Within r2SCAN ΔSCF on r2SCAN+rVV10 geometries, a surface Mg atom (bonded to 5 O, and to O of the adsorbate; 0.1 Å above the adsorbate-free surface's top heavy atom; one of 2 alike) beside adsorbed atomic O on bare MgO(100) (coverage 0.71 per nm²) (remark: its calibration, in a metal, may not carry over) is found to have an E_B(Mg 2p3/2) (adsorbate-free surface E_vac = 0, calibrated to one experimental line) of 53.97 eV.